First-principles data

At the DFT (r2SCAN) level, CsNaTiO3 (Cmcm, #63) shows a rms displacement at 298 K (Cs, a) of 0.117 Å, a rms displacement at 298 K (Cs, b) of 0.120 Å, a rms displacement at 298 K (Cs, c) of 0.103 Å, a rms displacement at 298 K (Na, a) of 0.107 Å, a rms displacement at 298 K (Na, b) of 0.121 Å and a rms displacement at 298 K (Na, c) of 0.109 Å. At the DFT (r2SCAN) level, Ba3Ti2O6 (I4/mmm, #139) shows a theoretical band gap of 0.00 eV.